Simulation summary

Task: estimate the PBE+D3(BJ) result for ordered In0.5Ga0.5Te (P3m1).
Answer: density 5.639 g/cm³, mean distance to the nearest neighbour 2.690 Å, lattice constant a 4.179 Å, lattice constant c 34.25 Å and mean distance from the Te site to its 3 nearest neighbours 2.768 Å

Q: What does r2SCAN give for MgCdZrGeO6 (R3)?
A: The density is 5.888 g/cm³, the mean distance to the nearest neighbour is 1.968 Å, the lattice constant a is 5.245 Å, the lattice constant c is 14.08 Å and the mean distance from the Zr site to its 6 nearest neighbours is 2.113 Å.